Calculated properties

crystal  space group  case  theory  perpendicular strain ε⊥ along the (0001) normal [%]
Pt2Se3Te  P-3m1  +2% equibiaxial strain in (0001)  r²SCAN+D3(BJ)  -3.501
ZrVS4  P-6m2  +1% biaxial strain in the (0001) plane  PBE+D3(BJ)  -0.510
Pt3NiAl4  R3  +0.5% equibiaxial strain in (0001)  PBEsol  -0.456
GaPbTe  R-3m  -1% equibiaxial strain in (0001)  rev-vdW-DF2  0.577
hexagonal BN  -  -1.2% equibiaxial strain in (0001)  rVV10  -0.197
GaBNP  P-6m2  +1% equibiaxial strain in (0001)  PBE+D3(BJ)  -0.197
CeC3O6H3  R3m  -2% equibiaxial strain in (0001)  PBEsol  1.834
Ga3AlN3Sb  P3m1  +3% equibiaxial strain in (0001)  rev-vdW-DF2  -0.834
TiSn2S3Se3  P3m1  -2.4% equibiaxial strain in (0001)  r²SCAN+D3(BJ)  1.646
PbSi4C2Ge3  R3m  -1.2% equibiaxial strain in (0001)  rev-vdW-DF2  0.395
In3GaSe3S  P3m1  -3% equibiaxial strain in (0001)  PBE+D3(BJ)  2.081
Co3Cu4  R-3m  +1% equibiaxial strain in (0001)  PBEsol  -0.609